LDA predicts that a nanosheet of ordered TiS0.5Se1.5 (remark: doubtful) has a work function of 5.59 eV.